compound	space group	method	result
NaFePd$_{2}$O$_{6}$	C2/m	r²SCAN+U	formation energy from the elements -1.04 eV/atom
Mn$_{3}$O$_{4}$	I4$_{1}$/amd	spin-polarised G0W0 from HSE06 (with PBE+U's spin-orbit coupling added)	conduction band edge spin splitting (HSE06+G0W0 with SOC) 0.00 eV; HSE06+G0W0 band gap with spin-orbit coupling 3.36 eV; offset of the lowest unoccupied d level above the conduction band edge from HSE06-based G₀W₀ including spin-orbit coupling 0.00 eV
KBiCdO4	P21/m	HSE06 hybrid DFT	calculated E$_{gap}$ 2.21 eV
NaZnGa	Cmcm	r2SCAN meta-GGA	formation energy from the elements -0.11 eV/atom
Co$_{4}$F$_{13}$	Immm	r²SCAN+U	V/N 12.0 A^3/atom
BaSrVO$_{4}$	Cmcm	r²SCAN+U	V/N 14.3 A^3/atom
CoNi$_{3}$As$_{4}$	P6$_{3}$/mmc	r2SCAN meta-GGA	calculated E$_{gap}$ 0.00 eV
Zr$_{6}$Ta$_{4}$N$_{5}$	Amm2	r2SCAN meta-GGA	mass per unit volume 10.13 g/cc; cohesive energy 7.28 eV/atom; DOS at E$_{F}$ 0.462 per eV per atom
Be$_{9}$Al$_{2}$P$_{8}$	P$\bar{4}$	r2SCAN meta-GGA	magnetic moment per atom 0.00 μB/atom
LuCo$_{2}$Al	Fm$\bar{3}$m	r2SCAN meta-GGA	mass per unit volume 9.16 g/cc; decomposition energy (negative if stable) 87 meV atom⁻¹; cohesive energy 4.63 eV/atom; DOS at E$_{F}$ 0.44 per eV per atom
CrV$_{3}$AsSe$_{3}$	Pm	r2SCAN meta-GGA	mass per unit volume 5.96 g/cc; decomposition energy (negative if stable) 54 meV atom⁻¹; cohesive energy 4.34 eV/atom
PbHfS$_{3}$	Pnma	HSE06 hybrid DFT	calculated smallest direct band-gap energy E$_{g}$,dir 2.03 eV
MnTeO$_{3}$	Pnma	r²SCAN+U	magnetic moment per atom 0.00 μB/atom
SmRu$_{3}$B$_{2}$	P6/mmm	r2SCAN meta-GGA	formation energy from the elements -0.48 eV/atom
Cr$_{2}$CCl$_{2}$	P$\bar{3}$m1	r2SCAN meta-GGA	calculated E$_{gap}$ 1.39 eV
GaClF2	C2/m	r²SCAN+rVV10	formation energy from the elements -2.36 eV/atom